First-principles data

crystal  space group  theory  result
trigonal NaZnVF6  P-31c  r2SCAN+U  electric field gradient Vzz at Na -0.061 ×10²¹ V/m²; asymmetry parameter η of the Na EFG tensor 0.00; magnitude of CQ(Na) 0.153 MHz; max. NQR freq. (Na) 0.076 MHz; electric field gradient Vzz at Zn 2.19 ×10²¹ V/m²; asymmetry parameter η of the Zn EFG tensor 0.00
InF3  Im-3  r2SCAN  electric field gradient Vzz at In -0.137 ×10²¹ V/m²; asymmetry parameter η of the In EFG tensor 0.00; magnitude of CQ(In) 2.56 MHz; max. NQR freq. (In) 0.426 MHz; electric field gradient Vzz at F 12.8 ×10²¹ V/m²; asymmetry parameter η of the F EFG tensor 0.14
orthorhombic Ti5Rh6Ga  Immm  r2SCAN  Ti 3d orbital occupancy per atom 2.7; normalized first moment of the occupied Ti 3d projected density of states about EF -2.45 eV; Rh 4d orbital occupancy per atom 8.3; normalized first moment of the occupied Rh 4d projected density of states about EF -3.23 eV; Ga 4s orbital occupancy per atom 1.2; normalized first moment of the occupied Ga 4s projected density of states about EF -7.56 eV
triclinic Zn3(PO4)2·4H2O  P-1  r2SCAN  conduction-band effective mass 0.46 m_e